Compound  Symmetry  Case  measured  Functional  Remark  Calculated band gap [eV]
TiGeO4  P-421m  -  -  TASK  -  2.44
Mn4FeIr3  I4/mmm  -  -  optB88-vdW  -  0.00
tetragonal In$_2$CrO$_6$  No. 121  -  -  DFT-HSE06  -  3.08
monoclinic Cr$_2$HfZr$_2$S$_8$  No. 12  -  -  HSE03  -  0.00
PdNb2S6  C2/m  at 1.5 GPa  -  rVV10  -  0.00
Mo2CoGe  F-43m  -  -  DFT-r2SCAN  -  0.00
cubic Sr$_3$SnS  No. 221  -  -  DFT-HSE06  -  0.40
tetragonal Zn$_7$CuO$_8$  No. 123  -1% (110) biaxial strain  -  DFT-HSE06  doubtful  1.05
hexagonal CdBrI  No. 186  under 4 GPa pressure  -  HSE06+D3(BJ)  -  3.14
HfSnPt2S8  P2/m  -  -  vdW-DF3-opt1  -  0.00
MnO6Sr2W  P21/c, No. 14  +2.4% isotropic strain within the (100) plane  -  PBEsol+DMFT  not the ground state  2.65
W3Sn  Pm-3n  -  -  DFT-HSE06  -  0.00
cubic CuCr$_5$Se$_8$  No. 216  +1.2% (001) biaxial strain  -  PBEsol+DMFT  -  0.00
tetragonal Ti$_7$Ru  No. 139  -  -  DFT-PBEsol  -  0.00
monoclinic Mg$_4$HgPbSe$_4$Te$_2$  No. 8  +1.5% (010) biaxial strain  -  DFT-HSE06  -  1.65
SnPbCd2Br4I4  P-1  -  -  B3LYP  -  3.27
hexagonal YPt$_3$B$_2$  No. 191  same cell size and shape as YRu$_3$B$_2$  -  r2SCAN+SOC  -  0.00
AlIn2GaP3Sb  Pm  -  -  B3LYP  -  1.51
orthorhombic K$_2$AgCl  No. 63  -  -  DFT-PBEsol  -  0.00
trigonal W$_2$Pb$_2$S$_5$Se$_3$  No. 156  -  -  rev-vdW-DF2  -  0.00
tetragonal RbO$_4$Cl  No. 137  -  -  PBE0@PBE  -  8.40
PtZn7Ag  Fmm2  -  -  HSEsol  -  0.00
rhombohedral HgTi$_2$C  No. 166  -  -  AM05  -  0.00
tetragonal Cu$_2$CdO$_4$  No. 88  -  -  PBEsol+DMFT  -  0.80
C3H9Br2ISe  C2/c  -  -  PBEsol0  -  4.07
orthorhombic Si$_2$C$_3$  No. 74  -  -  rVV10  -  0.00
tetragonal La$_2$Ni$_2$SnSiAs$_2$  No. 99  -  -  DFT-HSE06  -  0.00
stannite-type Cu$_2$CdSiTe$_4$  -  +2.4% (110) biaxial strain  -  DFT-HSE06  -  1.05
monoclinic C$_6$H$_8$N$_2$O$_2$  No. 14  -  -  PBEsol+D3  -  1.96
trigonal NbIr$_2$Cu$_3$Al$_2$  No. 156  -  -  DFT-HSE06  -  0.00
monoclinic Li$_2$PbGeS$_3$Se  No. 8  50% unlike-species pairs, Cm ordering  -  DFT-HSE06  -  2.79
fcc argon  No. 225  under 4.5 GPa pressure  Ar (solid, Fm-3m) at ambient pressure: band gap = 13.85 eV (exciton series limit, solidified gas, electron energy loss)  DSH  -  14.31